Computed values

When interstitial iron (Fe$_{i}$) in zincblende SiGe (F$\bar{4}$3m) (an ordered alloy, charge +1, spin 3/2, about C3v symmetry, nucleus: Ge with 4 Si at 2.40 to 2.44 Å and 1 Fe at 2.84 Å, 2.84 Å from the atom with the most spin, mean of 3 alike) is calculated with HSE06 (remark: the isotropic part lacks core polarization), the isotropic ⁷³Ge hyperfine coupling a is -2.75 MHz and the axial ⁷³Ge hyperfine coupling b (A∥ = a + 2b) is 0.23 MHz.
We ran r2SCAN on HSE06 geometries on a lattice vacancy (V$_{Ge}$) in Ge (at the measured lattice, charge -3, spin 1/2, about C1 symmetry, nucleus: Ge with 4 Ge at 2.45 to 2.49 Å, 4.31 Å from the atom with the most spin) (remark: probably depends on the cell's size; sensitive to the k-mesh; the isotropic part lacks core polarization) and found that its isotropic ⁷³Ge hyperfine coupling a is -9.79 MHz and its axial ⁷³Ge hyperfine coupling b (A∥ = a + 2b) is -2.18 MHz.